Simulation summary

Sb6O8S (space group R-3); r2SCAN; θD from elastic constants 227.3 K
Mg5ZnO6 (space group P-6m2), -1% biaxial strain in the (11-20) plane; r2SCAN; theoretical bandgap energy 3.28 eV